compound  system  method  remark  ¹⁷O quadrupole coupling constant (C_Q) [MHz]  electric-field-gradient (EFG) asymmetry η
InGaZnO4 (amorphous, quench rate = 270 K/ps)  O atom (bonded to 1 In, 1 Ga and 2 Zn; 3.70 Å from the defect) at an O vacancy holding two H (charge +2; as one H on metal and a hydroxyl; the missing O was bonded to 2 In and 2 Ga; nearest metals Ga at 1.8 Å, In at 2.0 Å, Ga at 2.4 Å, In at 2.6 Å and In at 3.7 Å)  DFT-r2SCAN  such values missed their lab check; a learned potential made the glass  2.74  0.58